When calcium-doped HfO2 in the polar Pca2_1 phase, Ca on 3.12% of cation sites with compensating V_O on 1.56% of O sites ((001) film at -3% biaxial strain, one quasi-random Hf31CaO63 cell, single domain, axis 1 the long one and 3 along the polarization as counted from fluorite) is calculated with r2SCAN+rVV10 (remark: not checked against measurements; functionals disagree widely), the d33,f (clamped film, out-of-plane) is -1.08 pm/V.